First-principles data

* amorphous SiO2 with 4.1 OH/nm², band of the rock of CH3 bonded to N (the 3rd highest in wavenumber of 3 such; 2 modes per cell) at the reacting site before the step O-H* + (O)2Hf(C5H5)(NMe2)* → (O)3Hf(C5H5)* + HNMe2 (earlier: HfCp(NMe2)3 binds at O-H and loses NMe2 as HNMe2, then the grafted group loses NMe2 as HNMe2 to another O-H), 1.5 nm² cell: r2SCAN+rVV10 (remark: not checked against measurements; one small patch, and a learned potential made the glass) surface-normal component of the infrared intensity per cell 0.5 km/mol